{"compound": "cubic AlN doped with magnesium to a concentration of 10^15 cm⁻³ and annealed at 1100 °C after growth at 1100 °C, anion share 1 and a hydrogen pressure of 10^−1 bar", "method": "Our DFT code (r2SCAN)", "remark": "hydrogen from H2 or its compound with the anion, whichever gives it the lower chemical potential", "Fermi energy at 300 K [eV]": 0.342, "supersaturation Δμ [eV]": -1.68}
{"compound": "Mg-doped (10^16.5 cm⁻³) cubic GaN alloyed with 30% cubic AlN, grown at 1400 °C under 10^−1 bar of hydrogen with an anion share of 1 and then annealed at 800 °C", "method": "Our DFT code (r2SCAN)", "remark": "hydrogen from H2 or its compound with the anion, whichever gives it the lower chemical potential", "Fermi energy at 300 K [eV]": 0.229}
{"compound": "ZnO grown in a hydrogen ambient (10^0 bar, 1100 °C, anion share 0.77) with Li at a doping level of 10^15.1 cm⁻³ and given a post-growth anneal at 1100 °C", "method": "Our DFT code (r2SCAN)", "remark": "hydrogen from H2 or its compound with the anion, whichever gives it the lower chemical potential", "Fermi energy at 300 K [eV]": 0.289, "acceptor ionization energy [eV]": 0.234, "log₁₀ of the solubility C_sol in cm⁻³": 20.83, "supersaturation Δμ [eV]": -1.90}
{"compound": "cubic GaN doped with magnesium to a concentration of 10^15.8 cm⁻³ and annealed at 860 °C after growth at 860 °C, anion share 1 and a hydrogen pressure of 10^0 bar", "method": "Our DFT code (r2SCAN)", "remark": "hydrogen from H2 or its compound with the anion, whichever gives it the lower chemical potential", "Fermi energy at 300 K [eV]": 0.250, "acceptor ionization energy [eV]": 0.127}
{"compound": "AlN:C ([C] = 10^15.5 cm⁻³, growth temperature 1050 °C, anion share 0)", "method": "VASP (PBEsol)", "Fermi energy at 300 K [eV]": 1.07, "log₁₀ of the solubility C_sol in cm⁻³": 16.96, "supersaturation Δμ [eV]": -0.758}
{"compound": "aluminum-doped GeO2 with a dopant concentration of 10^18 cm⁻³, grown at 1100 °C with anion share 1 and a hydrogen partial pressure of 10^0 bar", "method": "Our DFT code (r2SCAN)", "remark": "hydrogen from H2 or its compound with the anion, whichever gives it the lower chemical potential", "Fermi energy at 300 K [eV]": 0.118, "log₁₀(compensating charge density/cm⁻³)": 13.78, "log₁₀ of the solubility C_sol in cm⁻³": 20.61, "supersaturation Δμ [eV]": -1.46}
{"compound": "Mg-doped (10^16 cm⁻³) AlN alloyed with 2% GaN and grown at 1100 °C with an anion share of 1", "method": "Our DFT code (r2SCAN)", "Fermi energy at 300 K [eV]": 0.281}